Computed values

[r²SCAN] amorphous In2O3, O atom (bonded to 4 In at 2.17 to 2.31 Å), defect-free, quenched sample 6 (remark: such values missed their lab check; a learned potential made the glass): quadrupole coupling C_Q of ¹⁷O = -1.79 MHz, field-gradient asymmetry η = 0.44
[optB88-vdW on rev-vdW-DF2 geometries] bare tetragonal SrTiO3(001), SrO-ended, ordered monolayer of the phosphonic acid C12H27O3P (R-PO(OH)2 → RPO3H* + H*, R = dodecyl, H* on a surface anion) (remark: not checked against measurements; a small difference, which magnifies errors; at one density or more, protons moved, so the layer isn't quite the equation's product; at one density or more, includes a rearrangement of the surface): reaction energy per added molecule (on going from 2.20 to 3.30 per nm², negative if favourable) = -4.5 eV, reaction energy per added molecule (on going from 3.30 to 4.95 per nm², negative if favourable) = -3.5 eV
[LAK on r2SCAN geometries] non-crystalline InGaZnO4 formed by cooling at 270 kelvin per picosecond, O atom (bonded to 1 In, 1 Ga and 2 Zn; 2.81 Å from the defect) at two interstitial H from a split H2 (charge 0; as one H on metal and a hydroxyl; the metals nearest to either H are Zn at 1.7 Å, In at 2.1 Å, Zn at 2.5 Å, Zn at 2.5 Å and In at 2.7 Å) (remark: such values missed their lab check; a learned potential made the glass): quadrupole coupling C_Q of ¹⁷O = 5.15 MHz
[RPBE ΔSCF on r2SCAN+rVV10 geometries] bare Rh(111), Cl atom (bonded to 3 Rh of the surface; one of 2 alike) of the adsorbed product of the step TiCl3* → TiCl2* + Cl* (earlier: TiCl4 dissociates at its bond to Cl), coverage 1.01 per nm² (remark: its lab check passed, but had no case like this; the product may have lower forms): core-level Cl 2p3/2 binding energy (from the Fermi level, calibrated to one measured line) = 198.65 eV
[r2SCAN+rVV10] α-cristobalite SiO2(101) with 4.9 single silanols per nm², O atom (in C4H11O2Si; bonded to C and Si; accepting an H bond from O; one of 2 alike) of the adsorbed product of the step O-Si(OEt)3* → O-SiH(OEt)2* + MeCH=O (earlier: Si(OEt)4 binds at O-H and loses OEt as EtOH), coverage 0.61 per nm² (remark: the product may have lower forms): bond length O-C = 1.45 Å, bond length O-Si = 1.63 Å, hydrogen-bond length from H to its acceptor (accepted from O) = 1.85 Å, height above the adsorbate-free surface's top heavy atom = 1.4 Å
[ωB97X-D3(BJ)] reactant complex of the gas-phase reaction Ru(C2H5)Cp(CO)2 + Si(CH3)(OSiH3)3 → Ru(CH3)Cp(CO)2 + Si(OSiH3)3(CH2CH3), singlet; second reactant: a molecular model of a methyl; surface modeled: a low-k organosilicate: entropy at 298 K and 1 bar relative to the separated reactants = -179.5 J/(mol K), total Hirshfeld charge on the first reactant's atoms = 0.03 e
[RPBE on PBEsol geometries] Nb (Im-3m, No. 229), Ta_Nb at the 71° mixed 1/2⟨111⟩ dislocation, Burgers vector 1/2⟨111⟩, line along ⟨111⟩, glide plane (110), one defect per 8.5 Å of line (remark: the same calculation in r2SCAN missed its lab check in other metals; only the best place tried, as it's hardly bound or is repelled): binding energy to the dislocation (positive if they attract) = -0.01 eV
[HSE] monoclinic HfO2, N–Ca complex (N_O–Ca_Hf), charge -2, spin 1/2, on the O site with 4 Hf at a mean 2.20 Å, about C1 symmetry, nucleus: Ca with 6 O at 2.18 to 2.36 Å and 1 N at 2.48 Å, part of the defect, 2.48 Å from the atom with the most spin: quadrupole coupling eQVzz/h of ⁴³Ca = 1.78 MHz, field-gradient asymmetry η = 0.89, net spin on the atom (in its Voronoi cell) = 0.026 electrons, net s spin on the atom (in its PAW sphere) = 0.003 electrons, net p spin on the atom (in its PAW sphere) = 0.004 electrons, net d spin on the atom (in its PAW sphere) = 0.013 electrons
[harmonic transition-state theory on r2SCAN+rVV10//rev-vdW-DF2] reaction Ru(CH2CHCHCH2)(PhEt)* → Ru(PhEt)* + CH2CHCHCH2* on Ru(0001) precovered with 3.8 NH per nm², 1.59 nm² cell, PhEt: ethylbenzene (remark: the same calculation in rev-vdW-DF2 missed its lab check on clean surfaces' barriers; a bond is so stretched that an adsorbate may be little more than its pieces; the barrier may be far too high, as the path may not begin at the reactant's lowest pose; DFT didn't follow the whole path; may be too fast, as any rise to the separated fragments isn't counted): log10 of the forward rate constant in s⁻¹ (200 °C) = 3.0, log10 of the forward rate constant in s⁻¹ (300 °C) = 4.7, log10 of the forward rate constant in s⁻¹ (400 °C) = 5.9
[ωB97M-V/SMD//B3LYP-D4] second activated complex formed as water breaks the Si–O bond of Si(OH)2F-OSiH3 (a cluster mimicking SiO2) in an aqueous medium, no further explicit waters, etchant at 1 mol/L, associative path; at this point: Si-O breaks and H transfer: Si-O Wiberg bond order (bond to the leaving group) = 0.40, intrinsic atomic orbital charge on the central Si = 1.96 e, intrinsic atomic orbital charge on the leaving O = -0.96 e
[HSE06-D3(BJ) on r2SCAN+rVV10 geometries] a parallel bilayer of CdI2-type ZnBr2 on SnS2 midway between AbC AbC and AbC BcA stacking, sites lettered from the bottom, anions in capitals, strained to a common lattice (remark: not checked against measurements): electrostatic potential step (vacuum above minus below) = 59.5 mV
[PBE0-D3(BJ)/SMD//B3LYP-D4] the aqueous cleavage of the Ge-O bond of Ge(OH)3-OGe(OH)3 (a cluster model of GeO2) by HF, 1 further explicit water, etchant at 1 mol/L, associative path (remark: this method missed its lab check; the change with temperature is unreliable): log10 of the Eyring rate per bond in s⁻¹ (80 °C, 1 mol/L of etchant) = 5.8
[RPBE//rev-vdW-DF2] elementary step Ir(hfac)(CO)2* → Ir(hfac)(CO)* + CO* on Al-precovered Ir(111) (11.2 Al/nm²), 1.61 nm² cell, hfac: hexafluoroacetylacetonate (remark: the surface itself rearranges; it may split as it lands; the search may have missed a lower arrangement of the layer): activation barrier from the adsorbed reactant = 1.09 eV
[RPBE] Sb at the coincidence interface of Cu(111) with Ta-terminated trigonal Ta2N(0001), one solute atom per 0.72 nm², matched at 13:9 surface cells, rotated by 13.9°, Ta2N strained by -1.2% and -1.2% (remark: the same calculation in r2SCAN missed its lab check; an idealized interface, with no sites tried inside the Ta2N; the conductor would break within itself first): Rice-Wang change in the work of separation per solute atom (negative if embrittling) (solute on the Ta2N fracture surface) = -2.19 eV
[PBE0-D3(BJ) on r2SCAN+rVV10 geometries] amorphous phase of HfAl2O5, reaction Hf-O + H2 → Hf-H + H-O of one molecule with one Hf-O bond, at one 2.09 Å bond picked for a low transition state, with the attacked Hf bonded to 6 O, and the leaving O to 2 Al and 1 Hf at angles of 99° and 111° to the bond (remark: the same calculation in r2SCAN+rVV10 missed its lab check on reaction energies; a learned potential made the glass; other bonds change too; the search is unsure in glasses with a metal; the attacked bond doesn't fully break): reaction energy (from the free gas and the empty glass, negative if favourable) = 0.88 eV
[r2SCAN on HSE06 geometries] wurtzite ZnO, Na–Na complex (Na_Zn–Na_Zn), charge -1, spin 1/2, about Cs symmetry, nucleus: Na with 4 O at 2.14 to 2.27 Å, part of the defect, 2.27 Å from the atom with the most spin: quadrupole coupling eQVzz/h of ²³Na = 3.31 MHz, net spin on the atom (in its Voronoi cell) = 0.000 electrons
[r²SCAN] MgZnO2 (Pmc21) with Al on 3.12% of the Zn sites (6.6×10²⁰ cm⁻³), ordered alloy, periodic array of neutral dopants, at the undoped r2SCAN lattice, no spin-orbit coupling (remark: not checked against measurements): shift on doping of the lowest level into which the valence band edge splits = -0.068 eV, spectral weight of the lowest level into which the valence band edge splits = 29 %, shift on doping of the second-lowest level into which the valence band edge splits = 0.036 eV, spectral weight of the second-lowest level into which the valence band edge splits = 60 %
[r2SCAN+rVV10] Re adatom on Ta(110): distance to the nearest Ta atom (at its lowest site) = 2.44 Å, height above the clean surface's outermost atom (at its lowest site) = 1.65 Å, Bader charge (at its lowest site) = -1.03 e, magnitude of its Hirshfeld spin moment (at its lowest site) = 0.00 μB
[HSE06-D3//r2SCAN+rVV10] HCOOH on clean GaN(10-10), coverage 1.01 per nm², intact (remark: not checked against measurements; at best metastable, as a reacted form is lower in r2SCAN+rVV10): adsorption energy (negative if bound) = -1.87 eV
[PBEsol with a finer k-mesh on r2SCAN+rVV10 geometries] shorted metal-ferroelectric-metal structure of Pca2_1 Hf0.5Zr0.5O2(001) with Pd(110) as top and bottom electrodes, 8 cation planes thick, ordered alloy, fcc Pd strained to fit the film, abrupt single-domain model, polarization counted from cubic fluorite, polarized from bottom to top, with one O moved from the film's outermost layer into the electrode at the bottom interface, one per 79 Å², neutral cell (remark: the same calculation in r2SCAN+rVV10 missed its lab check; an electrode reconstructed; the defect may be spread over several sites; includes a slide or shear of the stack): energy to move that O into the electrode = 2.52 eV
[transition-state theory on r2SCAN+rVV10] anatase-phase TiO2(101) after fluorination, with 5.2 nm⁻² terminal F and 5.2 nm⁻² bridging F, etch step *TiF + HF(g) → *TiF-F + H (on 1 O), where F is shared with Ti (HF splitting its H-F bond), at a site with one Ti that starts bonded to O at 1.86, O at 1.93, O at 1.93, O at 1.96, O at 2.00 and F at 1.98 Å, 1.16 nm² cell (remark: not checked against measurements): log10 of the rate of crossing the barrier in s⁻¹ (from the gas at 1 Torr, per free site, 25 °C) = -20.3, log10 of the rate of crossing the barrier in s⁻¹ (from the gas at 1 Torr, per free site, 250 °C) = -10.7, log10 of the rate of crossing the barrier in s⁻¹ (from the gas at 1 Torr, per free site, 600 °C) = -5.5, log10 of the rate constant of crossing the barrier in s⁻¹ (from the adsorbed state, 25 °C) = -14.7, log10 of the rate constant of crossing the barrier in s⁻¹ (from the adsorbed state, 250 °C) = -3.5
[r2SCAN+rVV10 on rev-vdW-DF2 geometries] clean Al(111), ordered monolayer of the phosphonic acid C11H23O3P (R-PO(OH)2 → RPO3H* + ½ H2, R = undec-10-enyl), 3.63 molecules per nm², 1 per cell (remark: this kind of calculation missed its lab check; such changes were mostly too negative; a thicker slab binds a little more weakly): change in work function on coating = -1.60 eV
[LC-ωPBE-D3(BJ)/SMD//B3LYP-D4] the aqueous cleavage of the Si-N bond of SiF3-NHSi(CH3)3 (a cluster model of SiCN) by HF, 3 further explicit waters, etchant at 1 mol/L, associative path (remark: this method missed its lab check; in ωB97M-V/SMD it lies below a neighboring minimum, so is no barrier from that side): Gibbs energy of the second transition state relative to the separated reactants (H transfer, 25 °C) = -0.6 kJ/mol
[HSE06-D3(BJ)//r2SCAN+rVV10] AlSb(110) clean surface, reaction GaCl(g) → GaCl* (adsorption of a growth species), 1.61 nm² cell (remark: not checked against measurements): adsorption energy (negative if bound) = -1.83 eV